Computed values

PbZrO3 in Pbam, Nb on Pb's site, on the 4h site with 8 O neighbours at a mean 2.73 Å
functional: DFT-HSE06
nearest-neighbour Nb–O distance, charge state +3: 1.92 Å
Δr(Nb) from the lattice site, q = +3: 0.47 Å
nearest-neighbour Nb–O distance, charge state +2: 1.97 Å
Δr(Nb) from the lattice site, q = +2: 0.61 Å
nearest-neighbour Nb–O distance, charge state +1: 2.09 Å
Δr(Nb) from the lattice site, q = +1: 0.67 Å